First-principles data

We ran r²SCAN on Tc on the Si site in α-quartz silica (total magnetization (μB): 3 for q = -2, 4 for q = -3, metastable minimum for q = -2) (remark: an unsure charge correction; such values missed their lab check) and found that its spectral width of the emission at T = 0 K (h⁺ capture, initial q = -3) is 0.59 eV. We ran r²SCAN on Cu on the Si site in 4H-silicon carbide (polytype 4H, h site of the Si sublattice, defect charge -2, spin moment 1 μB) (remark: rough, as its electronic state depends on the k-points; sensitive to a small gap between the defect's levels) and found that its Cu–C stretching force constant for the 2 nearest C neighbors is 5.7 eV/Å², its k_stretch(Cu–C) for the 3rd nearest C is 5.1 eV/Å² and its Cu–C stretching force constant for the 4th nearest C atom is 5.0 eV/Å². When a Ge dangling bond back-bonded to three Ge atoms near the Al₂O₃/Ge(001) interface (0.6 Å into the Ge from interface 2, the lower (001) face of Ge against Al2O3, total charge +1, reaction: Ge-H → bare Ge + H in a nearby bond) is calculated with r2SCAN + transition-state theory with a kT/h prefactor (remark: one path at one site in one model; a carrier stays in the bands, so the reacting atoms have another charge; not checked against measurements), the log10 of the forward rate constant (s⁻¹) from the ZPE-corrected barrier at 125 °C is -10.5, the log10 of the forward rate constant (s⁻¹) from the ZPE-corrected barrier at 400 °C is -0.7, the decadic logarithm of the ZPVE-corrected rate constant of the reverse reaction in s⁻¹ at 125 °C is 4.6 and the decadic logarithm of the ZPVE-corrected rate constant of the reverse reaction in s⁻¹ at 400 °C is 8.3. We ran rev-vdW-DF2 on Mn_4 cluster on the clean GaAs(110) surface (lowest-energy geometry found, no chemical reaction with the support) (remark: the same calculation in r2SCAN+rVV10 missed its lab check; may include a change of the surface itself; an atom lies within the surface; includes a change of depth between the clusters; rests on an intact structure that is metastable against reacting with the surface; the flat form isn't level) and found that its energy to remove one atom from the cluster as an isolated adatom is 0.73 eV. We ran r2SCAN+rVV10 on an isolated slab with 6 metal-atom layers built from bulk ferroelectric Pca21 HfO₂ in the (001) orientation (c-axis polar slab, 1×2 periodicity, 2 × (OH⁻ on the positive, H⁺ on the negative face), 1 Al_Hf plus 1 H_i per 52 Å² cell, dopants in the top cation layer of the P+ surface) (remark: not checked against measurements) and found that its average change in bond vectors upon doping, cation layer 1 counted from the polarization-positive face is 0.15 Å, its average change in bond vectors upon doping, cation layer 2 counted from the polarization-positive face is 0.05 Å, its average change in bond vectors upon doping, cation layer 3 counted from the polarization-positive face is 0.02 Å, its average change in bond vectors upon doping, cation layer 4 counted from the polarization-positive face is 0.01 Å, its average change in bond vectors upon doping, cation layer 5 counted from the polarization-positive face is 0.00 Å and its average change in bond vectors upon doping, cation layer 6 counted from the polarization-positive face is 0.00 Å. We ran rev-vdW-DF2//r2SCAN+rVV10 on the reaction Hf* + F* + SiI4(g) → HfI* + SiFI3(g) at a top Hf atom (originally bonded to 6 F) on amorphous HfOF2 (1.39 nm² cell) (remark: not checked against measurements; one site of one small amorphous model) and found that its ligand uptake energy (negative = exothermic) is -0.06 eV. When Cl on the As site in Al₈SbAs₇ (F4̄3m) (ordered alloy, 24g site, 4 Al neighbours at a mean 2.47 Å) is calculated with HSE, the most positive thermodynamically stable charge state is 2 e and the lowest thermodynamically stable charge state is 0.00 e. We ran TASK on interstitial O near the interface of SiO₂ with Al₀.₂₅Ga₀.₇₅N of either polarity (0.5 Å into the amorphous SiO2 from interface 2, the N face, (000-1), of Al0.25Ga0.75N against SiO2, bonded to 1 Ga + 1 Si at charge +2, bonded to 1 Ga + 1 Si at charge -2) (remark: one site in one model; the defect moves or rebonds away from this site; the same calculation in HSE06 missed its lab check) and found that its defect transition level (+1/0) above EV of Al₀.₂₅Ga₀.₇₅N is 0.48 eV. When F on the Te site in cadmium telluride (CdTe) (spin-polarized, total moment 1 μB at charge state 0 and 0 μB at charge state -1) is calculated with HISS + one-dimensional multiphonon theory with HSE06 coupling (remark: one charge is never the lowest (negative U); it has rearranged away from the named sites; one vibration describes it poorly; such values missed their lab check badly, and real capture can be far faster), the direct multiphonon electron capture cross-section at 300 K, charge state 0 is 7.5e-14 cm². When a Zn atom (bonded to 4 O and 1 H; to 4 O without the defect; 1.74 Å from the defect) at an O vacancy with one H 2.2 Å away (charge -1; as H on metal; the missing O was bonded to 1 In and 3 Zn; the metals nearest to the vacant site are Zn at 1.6 Å, In at 1.9 Å, Zn at 2.1 Å, Zn at 2.2 Å and Zn at 3.2 Å) in amorphous In-Zn-O with In:Zn = 1:3 is calculated with r²SCAN (remark: such values missed their lab check; a learned potential made the glass; the structure isn't a minimum in HSE06; it may ionize in a larger cell; metals trap two of the electrons, and in HSE06 such forms are almost never as stable as charge +1), the ⁶⁷Zn C_Q is 16.5 MHz and the η (EFG) is 0.38. When an adlayer of acac on Pt(111) (1.29 nm² cell, acac: acetylacetonate) is calculated with rev-vdW-DF2 (remark: not checked against measurements; at best metastable in rev-vdW-DF2), the average formation energy per adsorbate at a coverage of 6.2 nm⁻², relative to gas-phase CH₄, H₂O and H₂ is 5.97 eV. We ran r2SCAN-D4//ωB97X-D3(BJ) on the reactant complex for gas-phase oxidative addition of HI to NiCl₂ to give NiHCl₂I (in the S = 1 spin state) (remark: not checked against measurements) and found that its enthalpy minus the summed enthalpies of the isolated reactants, all at 298 K is -44.2 kJ/mol.